diamond cubic Si in Fd-3m, Se on Si's site next to a vacancy of Si, charge +1, spin 1/2, about Cs symmetry, nucleus: Si with 3 Si at 2.34 Å, with the most spin; HSE06 (remark: the isotropic part lacks core polarization); isotropic hyperfine interaction with the ²⁹Si nucleus: -299 MHz; axial spin-dipolar term b of the ²⁹Si A-tensor (A∥ = a_iso + 2b): -57.1 MHz
sinoite (disilicon dinitride oxide), oxygen divacancy (v_{O}–v_{O}), charge +1, spin 1/2, about Cs symmetry, nucleus: Si with 1 O at 1.63 Å and 3 N at 1.72 to 1.75 Å, 2.99 Å from the atom with the most spin, mean of 2 alike; DD-PBE0 on HSE06 geometries (remark: this charge is never the stable one; the isotropic part lacks core polarization); isotropic hyperfine interaction with the ²⁹Si nucleus: -7.45 MHz; axial spin-dipolar term b of the ²⁹Si A-tensor (A∥ = a_iso + 2b): -0.90 MHz
alpha-quartz silicon dioxide, carbon–tin defect pair (C_{O}–Sn_{Si}), charge +1, spin 1/2, about C1 symmetry, nucleus: Si with 4 O at 1.60 to 1.68 Å, 2.87 Å from the atom with the most spin; PBEsol on HSE06 geometries (remark: this charge is never the stable one; the isotropic part lacks core polarization); isotropic hyperfine interaction with the ²⁹Si nucleus: -21.3 MHz; axial spin-dipolar term b of the ²⁹Si A-tensor (A∥ = a_iso + 2b): -2.42 MHz
4H-silicon carbide, magnesium–hydrogen defect pair (Mg_{Si}–H_{i}), 4H polytype, charge +1, spin 1, on the quasi-cubic site of Si, about Cs symmetry, nucleus: Si with 4 C at 1.87 to 1.89 Å, 1.87 Å from the atom with the most spin, mean of 2 alike; DD-PBE0 on HSE06 geometries (remark: the isotropic part lacks core polarization); isotropic hyperfine interaction with the ²⁹Si nucleus: 10.1 MHz; axial spin-dipolar term b of the ²⁹Si A-tensor (A∥ = a_iso + 2b): -0.77 MHz
β-silicon nitride, carbon–oxygen defect pair (C_{Si}–O_{N}), charge 0, spin 1/2, on the N site with 3 Si at a mean 1.73 Å, about Cs symmetry, nucleus: Si with 4 N at 1.73 to 1.78 Å, 2.9 Å from the atom with the most spin, mean of 2 alike; HSE06 (remark: the isotropic part lacks core polarization); isotropic hyperfine interaction with the ²⁹Si nucleus: -43.5 MHz; axial spin-dipolar term b of the ²⁹Si A-tensor (A∥ = a_iso + 2b): -3.12 MHz
zinc-blende Si0.5Ge0.5, vacancy–fluorine defect pair (v_{Ge}–F_{i}), an ordered alloy, charge -2, spin 1/2, about Cs symmetry, nucleus: Si with 1 F at 1.62 Å and 3 Si at 2.33 to 2.34 Å, part of the defect, 4.12 Å from the atom with the most spin; DD-PBE0 on HSE06 geometries (remark: the isotropic part lacks core polarization); isotropic hyperfine interaction with the ²⁹Si nucleus: -0.54 MHz; axial spin-dipolar term b of the ²⁹Si A-tensor (A∥ = a_iso + 2b): -0.52 MHz